| Formula | Case | Functional | Remark | Result |
|---|---|---|---|---|
| gas-phase reaction [Nb(OH)5]2 → 2 Nb(OH)5 | - | a collision-limit estimate on ωB97M-V//PBE0-D3(BJ) | not checked against measurements | log10 of an upper bound on the high-pressure rate constant in s⁻¹ (200 °C) 6.6; log10 of an upper bound on the high-pressure rate constant in s⁻¹ (300 °C) 9.2; log10 of an upper bound on the high-pressure rate constant in s⁻¹ (400 °C) 11.0 |
| gas-phase reaction RuI → Ru + I | - | a collision-limit estimate on ωB97M-V//PBE0-D3(BJ) | not checked against measurements; spin-orbit coupling is treated only roughly | log10 of an upper bound on the high-pressure rate constant in s⁻¹ (200 °C) -14.2; log10 of an upper bound on the high-pressure rate constant in s⁻¹ (300 °C) -9.1; log10 of an upper bound on the high-pressure rate constant in s⁻¹ (400 °C) -5.6 |
| gas-phase reaction [Ag(NEt2)]2 → 2 Ag(NEt2) | - | a collision-limit estimate on CCSD(T)//PBE0-D3(BJ) | not checked against measurements | log10 of an upper bound on the high-pressure rate constant in s⁻¹ (200 °C) -2.8; log10 of an upper bound on the high-pressure rate constant in s⁻¹ (300 °C) 1.3; log10 of an upper bound on the high-pressure rate constant in s⁻¹ (400 °C) 4.1 |
| gas-phase reaction InCl2I → InCl2 + I | - | a collision-limit estimate on ωB97M(2)//PBE0-D3(BJ) | not checked against measurements | log10 of an upper bound on the high-pressure rate constant in s⁻¹ (200 °C) -12.0; log10 of an upper bound on the high-pressure rate constant in s⁻¹ (300 °C) -7.0; log10 of an upper bound on the high-pressure rate constant in s⁻¹ (400 °C) -3.5 |
| gas-phase reaction [WO2Cl2]2 → 2 WO2Cl2 | - | a collision-limit estimate on ωB97M(2)//PBE0-D3(BJ) | not checked against measurements; at the collision or kT/h limit | log10 of an upper bound on the high-pressure rate constant in s⁻¹ (200 °C) 13.0 |
| gas-phase reaction Hf(CH2SiMe3)Cl3 → HfCl3 + CH2SiMe3 | - | a collision-limit estimate on r2SCAN-D4//PBE0-D3(BJ) | not checked against measurements | log10 of an upper bound on the high-pressure rate constant in s⁻¹ (200 °C) -15.4; log10 of an upper bound on the high-pressure rate constant in s⁻¹ (300 °C) -9.2; log10 of an upper bound on the high-pressure rate constant in s⁻¹ (400 °C) -4.9 |
| gas-phase reaction SnCl(OiPr)3 → SnCl(OiPr)2 + OiPr | - | a collision-limit estimate on ωB97M-V//PBE0-D3(BJ) | not checked against measurements | log10 of an upper bound on the high-pressure rate constant in s⁻¹ (200 °C) -14.3; log10 of an upper bound on the high-pressure rate constant in s⁻¹ (300 °C) -8.1; log10 of an upper bound on the high-pressure rate constant in s⁻¹ (400 °C) -3.8 |
| the gas-phase reaction Hf(NHMe)(OMe)3 → Hf(OMe)3 + NHMe | - | a collision-limit estimate on ωB97M-V//PBE0-D3(BJ) | not checked against measurements | log10 of an upper bound on the high-pressure rate constant in s⁻¹ (200 °C) -23.3; log10 of an upper bound on the high-pressure rate constant in s⁻¹ (300 °C) -15.7; log10 of an upper bound on the high-pressure rate constant in s⁻¹ (400 °C) -10.3 |
| gas-phase reaction As(iPr)3 → As(iPr)2 + iPr | - | a collision-limit estimate on CCSD(T)//PBE0-D3(BJ) | not checked against measurements | log10 of an upper bound on the high-pressure rate constant in s⁻¹ (200 °C) -6.6; log10 of an upper bound on the high-pressure rate constant in s⁻¹ (300 °C) -1.9; log10 of an upper bound on the high-pressure rate constant in s⁻¹ (400 °C) 1.4 |
| gas-phase reaction LaCp2I → LaCp2 + I | - | a collision-limit estimate on r2SCAN-D4//PBE0-D3(BJ) | not checked against measurements | log10 of an upper bound on the high-pressure rate constant in s⁻¹ (200 °C) -27.0; log10 of an upper bound on the high-pressure rate constant in s⁻¹ (300 °C) -19.5; log10 of an upper bound on the high-pressure rate constant in s⁻¹ (400 °C) -14.3 |
| the gas-phase reaction Co(vtms)(CO)2(NO) → Co(CO)2(NO) + SiMe3(vinyl) | vtms: vinyltrimethylsilane | a collision-limit estimate on ωB97M-V//PBE0-D3(BJ) | not checked against measurements; the functionals disagree widely; spin-contaminated | log10 of an upper bound on the high-pressure rate constant in s⁻¹ (200 °C) 9.2; log10 of an upper bound on the high-pressure rate constant in s⁻¹ (300 °C) 11.1; log10 of an upper bound on the high-pressure rate constant in s⁻¹ (400 °C) 12.5 |
| gas-phase reaction In(iPr)Cl2 → InCl2 + iPr | - | a collision-limit estimate on ωB97M(2)//PBE0-D3(BJ) | not checked against measurements | log10 of an upper bound on the high-pressure rate constant in s⁻¹ (200 °C) -6.5; log10 of an upper bound on the high-pressure rate constant in s⁻¹ (300 °C) -1.9; log10 of an upper bound on the high-pressure rate constant in s⁻¹ (400 °C) 1.3 |
| gas-phase reaction ReCl4 → ReCl3 + Cl | - | a collision-limit estimate on ωB97M-V//PBE0-D3(BJ) | not checked against measurements; a ground state's spin is unsure | log10 of an upper bound on the high-pressure rate constant in s⁻¹ (200 °C) -16.6; log10 of an upper bound on the high-pressure rate constant in s⁻¹ (300 °C) -10.7; log10 of an upper bound on the high-pressure rate constant in s⁻¹ (400 °C) -6.6 |
| gas-phase reaction WOF4(py) → WOF4 + pyridine | py: pyridine | a collision-limit estimate on r2SCAN-D4//PBE0-D3(BJ) | not checked against measurements | log10 of an upper bound on the high-pressure rate constant in s⁻¹ (200 °C) 6.3; log10 of an upper bound on the high-pressure rate constant in s⁻¹ (300 °C) 8.5; log10 of an upper bound on the high-pressure rate constant in s⁻¹ (400 °C) 9.9 |
| gas-phase reaction Pt(MeCp)Me3 → Pt(MeCp)Me2 + Me | - | a collision-limit estimate on CCSD(T)//PBE0-D3(BJ) | not checked against measurements | log10 of an upper bound on the high-pressure rate constant in s⁻¹ (200 °C) -5.8; log10 of an upper bound on the high-pressure rate constant in s⁻¹ (300 °C) -1.5; log10 of an upper bound on the high-pressure rate constant in s⁻¹ (400 °C) 1.5 |
| gas-phase reaction SiH3(OMe) → SiH3 + OMe | - | a collision-limit estimate on ωB97M-V//PBE0-D3(BJ) | not checked against measurements | log10 of an upper bound on the high-pressure rate constant in s⁻¹ (200 °C) -32.3; log10 of an upper bound on the high-pressure rate constant in s⁻¹ (300 °C) -23.5; log10 of an upper bound on the high-pressure rate constant in s⁻¹ (400 °C) -17.3 |
| the gas-phase reaction B(CF3)Cl2 → BCl2 + CF3 | - | a collision-limit estimate on r2SCAN-D4//PBE0-D3(BJ) | not checked against measurements | log10 of an upper bound on the high-pressure rate constant in s⁻¹ (200 °C) -23.5; log10 of an upper bound on the high-pressure rate constant in s⁻¹ (300 °C) -16.1; log10 of an upper bound on the high-pressure rate constant in s⁻¹ (400 °C) -11.0 |
| the gas-phase reaction ScCl2(OH) → ScCl2 + OH | - | a collision-limit estimate on ωB97M-V//PBE0-D3(BJ) | not checked against measurements | log10 of an upper bound on the high-pressure rate constant in s⁻¹ (200 °C) -40.9; log10 of an upper bound on the high-pressure rate constant in s⁻¹ (300 °C) -30.7; log10 of an upper bound on the high-pressure rate constant in s⁻¹ (400 °C) -23.6 |
| gas-phase reaction AgCl(NCMe) → AgCl + MeCN | NCMe: acetonitrile | a collision-limit estimate on ωB97M-V//PBE0-D3(BJ) | not checked against measurements | log10 of an upper bound on the high-pressure rate constant in s⁻¹ (200 °C) 5.6; log10 of an upper bound on the high-pressure rate constant in s⁻¹ (300 °C) 7.6; log10 of an upper bound on the high-pressure rate constant in s⁻¹ (400 °C) 9.1 |
| gas-phase reaction TeH(NiPr2) → TeH + NiPr2 | - | a collision-limit estimate on PBE0-D3(BJ) | not checked against measurements; spin-orbit coupling is treated only roughly | log10 of an upper bound on the high-pressure rate constant in s⁻¹ (200 °C) 1.2; log10 of an upper bound on the high-pressure rate constant in s⁻¹ (300 °C) 4.1; log10 of an upper bound on the high-pressure rate constant in s⁻¹ (400 °C) 6.2 |
| the gas-phase reaction SiF3(NMe2) → SiF3 + NMe2 | - | a collision-limit estimate on ωB97M(2)//PBE0-D3(BJ) | not checked against measurements | log10 of an upper bound on the high-pressure rate constant in s⁻¹ (200 °C) -29.7; log10 of an upper bound on the high-pressure rate constant in s⁻¹ (300 °C) -21.2; log10 of an upper bound on the high-pressure rate constant in s⁻¹ (400 °C) -15.2 |
| the gas-phase reaction Se(SMe)2 → Se(SMe) + SMe | - | a collision-limit estimate on r2SCAN-D4//PBE0-D3(BJ) | not checked against measurements | log10 of an upper bound on the high-pressure rate constant in s⁻¹ (200 °C) -3.1; log10 of an upper bound on the high-pressure rate constant in s⁻¹ (300 °C) 0.7; log10 of an upper bound on the high-pressure rate constant in s⁻¹ (400 °C) 3.4 |
| gas-phase reaction SnH3(OEt) → SnH2(OEt) + H | - | a collision-limit estimate on ωB97M(2)//PBE0-D3(BJ) | not checked against measurements | log10 of an upper bound on the high-pressure rate constant in s⁻¹ (200 °C) -17.5; log10 of an upper bound on the high-pressure rate constant in s⁻¹ (300 °C) -11.5; log10 of an upper bound on the high-pressure rate constant in s⁻¹ (400 °C) -7.2 |
| gas-phase reaction La(hfac)3 → La(hfac)2 + hfac | hfac: hexafluoroacetylacetonato | a collision-limit estimate on ωB97M(2)//PBE0-D3(BJ) | not checked against measurements | log10 of an upper bound on the high-pressure rate constant in s⁻¹ (200 °C) -31.1; log10 of an upper bound on the high-pressure rate constant in s⁻¹ (300 °C) -21.9; log10 of an upper bound on the high-pressure rate constant in s⁻¹ (400 °C) -15.4 |
| gas-phase reaction Sn(NH2)3(NMe2) → Sn(NH2)2(NMe2) + NH2 | - | a collision-limit estimate on r2SCAN-D4//PBE0-D3(BJ) | not checked against measurements | log10 of an upper bound on the high-pressure rate constant in s⁻¹ (200 °C) -10.0; log10 of an upper bound on the high-pressure rate constant in s⁻¹ (300 °C) -5.0; log10 of an upper bound on the high-pressure rate constant in s⁻¹ (400 °C) -1.5 |
| gas-phase reaction [Ti(OiPr)4]2 → 2 Ti(OiPr)4 | - | a collision-limit estimate on ωB97M(2)//PBE0-D3(BJ) | not checked against measurements | log10 of an upper bound on the high-pressure rate constant in s⁻¹ (200 °C) 11.4 |
| gas-phase reaction ZrCl3(OPh) → ZrCl3 + OPh | - | a collision-limit estimate on r2SCAN-D4//PBE0-D3(BJ) | not checked against measurements | log10 of an upper bound on the high-pressure rate constant in s⁻¹ (200 °C) -25.6; log10 of an upper bound on the high-pressure rate constant in s⁻¹ (300 °C) -17.9; log10 of an upper bound on the high-pressure rate constant in s⁻¹ (400 °C) -12.5 |
| gas-phase reaction [ZnH2]2 → 2 ZnH2 | - | a collision-limit estimate on PBE0-D3(BJ) | not checked against measurements | log10 of an upper bound on the high-pressure rate constant in s⁻¹ (200 °C) 9.6; log10 of an upper bound on the high-pressure rate constant in s⁻¹ (300 °C) 10.6; log10 of an upper bound on the high-pressure rate constant in s⁻¹ (400 °C) 11.2 |
| the gas-phase reaction TaF5(C2H4) → TaF5 + C2H4 | - | a collision-limit estimate on PBE0-D3(BJ) | not checked against measurements; at the collision or kT/h limit | log10 of an upper bound on the high-pressure rate constant in s⁻¹ (200 °C) 13.0 |
| gas-phase reaction Ti(NMe2)3(OSiH3) → Ti(NMe2)3 + OSiH3 | - | a collision-limit estimate on ωB97M-V//PBE0-D3(BJ) | not checked against measurements; unsure, as CCSD(T) disagrees | log10 of an upper bound on the high-pressure rate constant in s⁻¹ (200 °C) -37.3; log10 of an upper bound on the high-pressure rate constant in s⁻¹ (300 °C) -27.5; log10 of an upper bound on the high-pressure rate constant in s⁻¹ (400 °C) -20.6 |
| gas-phase reaction Ni(MeCp)(allyl) → Ni(MeCp) + allyl | - | a collision-limit estimate on r2SCAN-D4//PBE0-D3(BJ) | not checked against measurements | log10 of an upper bound on the high-pressure rate constant in s⁻¹ (200 °C) -18.7; log10 of an upper bound on the high-pressure rate constant in s⁻¹ (300 °C) -11.9; log10 of an upper bound on the high-pressure rate constant in s⁻¹ (400 °C) -7.2 |
| gas-phase reaction SnCl2(NHMe2) → SnCl2 + HNMe2 | - | a collision-limit estimate on ωB97M-V//PBE0-D3(BJ) | not checked against measurements | log10 of an upper bound on the high-pressure rate constant in s⁻¹ (200 °C) 6.1; log10 of an upper bound on the high-pressure rate constant in s⁻¹ (300 °C) 8.3; log10 of an upper bound on the high-pressure rate constant in s⁻¹ (400 °C) 9.8 |